Simulation summary

With DFT-LDA, we obtain for LuGaO$_{3}$ (R32, #155) a formation enthalpy of -2.93 eV/atom.

Calculations on WZrGe$_{2}$ (P-6m2, #187) with r2SCAN+SOC yield a formation enthalpy of -0.09 eV/atom.

With DFT-LDA, we obtain for Y$_{2}$Ni$_{3}$P$_{4}$ (P-4m2, #115) a formation enthalpy of -1.18 eV/atom.

With r2SCAN+SOC, we obtain for Ta$_{2}$Ru$_{2}$CN (Pm, #6) a formation enthalpy of -0.27 eV/atom.

Calculations on MgCu$_{2}$SiS$_{2}$Se$_{2}$ (C2, #5) with WC yield a formation enthalpy of -0.63 eV/atom.

Calculations on ZrSi2Ge (I4/mmm) with PET-OMAD-S (machine-learned potential) yield a formation enthalpy of -0.36 eV/atom.

With hybrid DFT (HSE06), we obtain for In$_{4}$GaAl$_{3}$As$_{8}$ (I-4m2, #119) (remark: doubtful: it includes the strain energy of another functional's geometry) a formation enthalpy of -0.46 eV/atom.

Calculations on 3R-gallium(II) selenide with r2SCAN+rVV10 (remark: doubtful: it includes the strain energy of another functional's geometry) yield a formation enthalpy of -0.67 eV/atom. In experiments on GaSe (phase not stated), the formation enthalpy is -38 kcal/mol (298 K).

Calculations on Ca$_{2}$MgY$_{3}$Te$_{3}$Se$_{3}$ (Cm, #8) with DFT (PBEsol) yield a formation enthalpy of -1.56 eV/atom.

With r2SCAN+D3(BJ), we obtain for Mg2GeSn (I4/mmm) a formation enthalpy of -0.07 eV/atom.

With hybrid DFT (HSE06), we obtain for Mg$_{2}$Y$_{2}$Au$_{2}$AgZn (P-4m2, #115) a formation enthalpy of -0.57 eV/atom.

With hybrid DFT (HSE06), we obtain for BaPtCd3 (I4mm) a formation enthalpy of -0.45 eV/atom.

With RPA@r2SCAN, we obtain for HfIn$_{2}$Tl (I-4m2, #119) a formation enthalpy of 0.03 eV/atom.

Calculations on TaWMo$_{4}$ (P-3m1, #164) with GAM yield a formation enthalpy of -0.07 eV/atom.

Calculations on ZrWS$_{3}$Se (P3m1, #156) with rVV10 yield a formation enthalpy of -1.01 eV/atom.

Calculations on Sr$_{2}$Ga$_{3}$Al (Cm, #8) with hybrid DFT (HSE06) yield a formation enthalpy of -0.46 eV/atom.

Calculations on dinickel germanide (Pmmn, #59) with AM05 yield a formation enthalpy of -0.35 eV/atom. Measurements on Ni2Ge (Pnma) find a formation enthalpy of -26.3 kcal/mol (298 K).

With DFT (r2SCAN), we obtain for Ga3Al2PSb4 (R3m) a formation enthalpy of -0.25 eV/atom.

With DFT (r2SCAN), we obtain for ScLu$_{2}$AlO$_{6}$ (C2/m, #12) a formation enthalpy of -3.64 eV/atom.

Calculations on CsNaS$_{2}$ (Imm2, #44) with DFT (PBEsol) yield a formation enthalpy of -0.83 eV/atom.

Calculations on CaIrGa$_{3}$ (I4mm, #107) with DFT (r2SCAN) yield a formation enthalpy of -0.56 eV/atom.

With SCAN, we obtain for gallium orthoarsenate (I-4, #82) (remark: doubtful: it includes the strain energy of another functional's geometry) a formation enthalpy of -1.64 eV/atom. As measured, GaAsO4 (P3121) has a formation enthalpy of -1.739 eV/atom (298 K).

With hybrid DFT (HSE06), we obtain for Ta2MoNi (P4/mmm) a formation enthalpy of -0.15 eV/atom.

With r2SCAN+rVV10, we obtain for alpha-germanium monoselenide a formation enthalpy of -0.21 eV/atom. Experimentally, it has a formation enthalpy of -50.3 kJ/mol (298.15 K, fluorine combustion calorimetry).